Computed values

## ordered MgS0.25Se0.75 in No. 38
HSE06 results
calculated band-gap energy: 3.6 eV